Computed values

Crystal  Symmetry  Case  Functional  Density of states within about 0.4 eV of the Fermi energy [states/eV per atom]
TaNb2WO8  Cmm2  -  GGA-PBEsol  0.409
Tl2VCS  P-6m2  no spin  GGA-PBE  0.587